DFT results

crystal & space group & case & method & substitution energy [eV] \\
\hline
HgIn4P4S & R3m, no. 160 & gallium dopant on an indium site (Ga_In) (site 2 of 4), 1 in 16 & PET-OMAD-S (machine-learned potential) & -0.27 \\